HfSTe [P3m1], sheet, 2 layers; PBE+D3(BJ); cleavage energy 0.45 J/m²